Calculated properties

r²SCAN+rVV10 predicts that an Al atom (bonded to C and 2 Cl, and to 2 Mo of the surface) of intact adsorbed AlMeCl2 on adsorbate-free Mo(110) (θ = 0.89 nm⁻²) (remark: at best metastable, as a reacted form is lower) has an internuclear distance of the aluminum-carbon bond of 1.95 Å, a shortest Al–Cl bond length of 2.30 Å, an Al-Cl bond length (max) of 2.45 Å, a smallest r(Al–Mo) to a substrate atom of 2.63 Å, a d$_{max}$(Al–Mo_surf) of 2.95 Å and a perpendicular height above the outermost heavy atom of the adsorbate-free substrate of 2.4 Å.